First-principles data

r²SCAN run on Be17O29Sr12 (space group F-43m) finished: net magnetic moment = 0.0 μB per atom
PET-MAD, on structures that it relaxed and DFT didn't run on magnesium tantalate(100) surface (space group P42/mnm) (remark: on (100), O next to Ta, H to O and Ta) finished: barrier to splitting adsorbed H2O by a learned potential, which relaxed the structures = 0.23 eV, transition-state energy for splitting H2O by a learned potential, which relaxed the structures = -1.20 eV